Simulation summary

IF [Cmcm, No. 63] was studied in r2SCAN+D3(BJ), where its volume equals 29 Å³/atom.
AgGeBi [P3m1, No. 156] was studied in r2SCAN-L (remark: doubtful: the cell's symmetry or starting geometry may have kept it from a lower structure), where its volume equals 24 Å³/atom.
WSn2MgO6 [R3, No. 146] was studied in r²SCAN (remark: doubtful), where its volume equals 13 Å³/atom.
IrKSe2 [P-3m1, No. 164] was studied in GAM, where its volume equals 24 Å³/atom.
Zn2AgI5 [P1, No. 1] (P = 4.5 GPa) was studied in PBEsol+D3, where its volume equals 28 Å³/atom.
IrNaRb2F6 [Fm-3m, No. 225] was studied in GLLB-SC, where its computed band gap equals 4.2 eV.
Within GGA-PBEsol, AuZr [P4/nmm, No. 129] is found to have a resistivity times mean free path, ρλ (in the basal plane) of 11.75 10⁻¹⁶ Ω m² and a resistivity times mean free path, ρλ (along c) of 16.65 10⁻¹⁶ Ω m².
Within HSE06+D3(BJ), Lu2CCl2 [R-3m] is found to have a computed band gap of 1.7 eV.